Calculated properties

Within a mean-field microkinetic model on optB88-vdW//rev-vdW-DF2 (worse than guessing on published processes), the thermal Ir ALD recipe on Ir(111) with Ir(HFAC)(CO)2 dosed first and N2H4 second (doses: 10 Pa for 2 s then 100 Pa for 10 s, with 5 s purges, hfac: hexafluoroacetylacetonate) (remark: this model missed its lab check; the model has no sink for the precursor's carbon, so any that stays limits growth; self-limited growth, with solid C favoured) is found to have a net per-cycle Ir growth at 200 °C of 0.41 atoms/nm² and a net per-cycle Ir growth at 300 °C of 1.8 atoms/nm².